First-principles data

r²SCAN on HSE06 geometries predicts that a F interstitial defect complexed with Al replacing Ga in hexagonal gallium mononitride (charge 0, spin 1/2, about Cs symmetry, nucleus: N with 3 Ga at 1.88 to 1.94 Å and 1 F at 2.10 Å, with the most spin) (remark: this charge is never the stable one; in a test radical the isotropic part was over 25% off the all-electron value) has a ¹⁴N Fermi contact hyperfine constant of 58.6 MHz and a dipolar hyperfine coupling T of ¹⁴N (A∥ = A_iso + 2T) of 39.2 MHz.
DD-PBE0 on HSE06 geometries predicts that Ca on Al's site next to Ge on Al's site in wurtzite AlN in P63mc (charge +1, spin 1/2, about C1 symmetry, nucleus: N with 3 Al at 1.90 to 1.94 Å and 1 Ca at 2.21 Å, with the most spin) has a ¹⁴N Fermi contact hyperfine constant of 23.4 MHz, a dipolar hyperfine coupling T of ¹⁴N (A∥ = A_iso + 2T) of 36.0 MHz, an e²Qq/h (¹⁴N) of 5.15 MHz and an integrated spin magnetization in the atom's Voronoi volume of 0.757 electrons.